Calculated properties

Task: estimate the r2SCAN result for InZn2Rh4Ti (P4/mmm).
Answer: N_3d(E_F) of Ti in states/(eV·Ti atom) 0.26, N_4d(E_F) of Rh in states/(eV·Rh atom) 0.25, N_3d(E_F) of Zn in states/(eV·Zn atom) 0.006, N_5s(E_F) of In in states/(eV·In atom) 0.009 and N_5p(E_F) of In in states/(eV·In atom) 0.11

Q: What does r2SCAN give for ScMg5 (C2/m)?
A: The N_3d(E_F) of Sc in states/(eV·Sc atom) is 1.60.

Task: estimate the r2SCAN result for Ga4Pd5Y2 (Fmmm).
Answer: N_4d(E_F) of Y in states/(eV·Y atom) 0.86, N_4d(E_F) of Pd in states/(eV·Pd atom) 0.28, N_4s(E_F) of Ga in states/(eV·Ga atom) 0.045 and N_4p(E_F) of Ga in states/(eV·Ga atom) 0.50

Task: estimate the r2SCAN result for LaRu4Ge6 (I-42m).
Answer: N_5d(E_F) of La in states/(eV·La atom) 0.37, N_4f(E_F) of La in states/(eV·La atom) 0.11, N_4d(E_F) of Ru in states/(eV·Ru atom) 0.63, N_4s(E_F) of Ge in states/(eV·Ge atom) 0.024 and N_4p(E_F) of Ge in states/(eV·Ge atom) 0.29

Task: estimate the r2SCAN+rVV10 result for La5SbS4 (Immm).
Answer: N_5d(E_F) of La in states/(eV·La atom) 0.73, N_4f(E_F) of La in states/(eV·La atom) 0.17, N_5s(E_F) of Sb in states/(eV·Sb atom) 0.003, N_5p(E_F) of Sb in states/(eV·Sb atom) 0.12 and N_3p(E_F) of S in states/(eV·S atom) 0.058

Task: estimate the r2SCAN+rVV10 result for Re2OBr8 (P-1).
Answer: N_5d(E_F) of Re in states/(eV·Re atom) 0.50, N_2p(E_F) of O in states/(eV·O atom) 0.032 and N_4p(E_F) of Br in states/(eV·Br atom) 0.14

Task: estimate the r2SCAN result for Nb4Pd4Pt3 (C2/m).
Answer: N_4d(E_F) of Nb in states/(eV·Nb atom) 0.85, N_4d(E_F) of Pd in states/(eV·Pd atom) 0.22 and N_5d(E_F) of Pt in states/(eV·Pt atom) 0.28

Task: estimate the r2SCAN result for RuScY (P-62m).
Answer: N_4d(E_F) of Y in states/(eV·Y atom) 0.17, N_3d(E_F) of Sc in states/(eV·Sc atom) 0.26 and N_4d(E_F) of Ru in states/(eV·Ru atom) 0.12

Q: What does r2SCAN give for SrPt2Au4 (I4/mmm)?
A: The N_4d(E_F) of Sr in states/(eV·Sr atom) is 0.24, the N_5d(E_F) of Pt in states/(eV·Pt atom) is 0.62 and the N_5d(E_F) of Au in states/(eV·Au atom) is 0.11.

Q: What does r2SCAN give for PtScSr (P4/nmm)?
A: The N_4d(E_F) of Sr in states/(eV·Sr atom) is 0.78, the N_3d(E_F) of Sc in states/(eV·Sc atom) is 1.33 and the N_5d(E_F) of Pt in states/(eV·Pt atom) is 0.14.

Task: estimate the r2SCAN result for Ga2Pd4MgSc (R-3m).
Answer: N_3d(E_F) of Sc in states/(eV·Sc atom) 0.46, N_4d(E_F) of Pd in states/(eV·Pd atom) 0.20, N_4s(E_F) of Ga in states/(eV·Ga atom) 0.059 and N_4p(E_F) of Ga in states/(eV·Ga atom) 0.45

Q: What does r2SCAN give for Yb2FeAl3 (R-3m)?
A: The N_5d(E_F) of Yb in states/(eV·Yb atom) is 0.39, the N_4f(E_F) of Yb in states/(eV·Yb atom) is 0.97, the N_3d(E_F) of Fe in states/(eV·Fe atom) is 0.87 and the N_3p(E_F) of Al in states/(eV·Al atom) is 0.26.